Calculated properties

a mean-field microkinetic model on RPBE//rev-vdW-DF2 (worse than guessing on published processes) predicts that thermal atomic layer deposition of MoSi2 from MoO2Cl2 followed by SiH3CH3 on the Si-terminated (112) surface of tetragonal MoSi2 (doses: 10 Pa for 2 s then 100 Pa for 10 s, with 5 s purges) (remark: this model missed its lab check; some by-products' volatility is assumed; saturation is unsure, as dense layers rebuild the surface; no growth of MoSi2, with solid SiO2 favoured; that may be false, as this functional puts deposition too far uphill) has a net Mo gain per ALD cycle at a substrate temperature of 200 °C of 0.00 atoms/nm², a net Si gain per ALD cycle at a substrate temperature of 200 °C of 0.00 atoms/nm², a net Mo gain per ALD cycle at a substrate temperature of 300 °C of 0.00 atoms/nm² and a net Si gain per ALD cycle at a substrate temperature of 300 °C of 0.024 atoms/nm².